ordered Ga0.75Al0.25P [No. 215], Fe_Ga center, an ordered alloy / hybrid DFT (HSE06) / shortest Fe–P bond length, q = 0: 2.36 Å / Δr(Fe) from the lattice site, q = 0: 0.00 Å / shortest Fe–P bond length, q = -1: 2.37 Å / Δr(Fe) from the lattice site, q = -1: 0.00 Å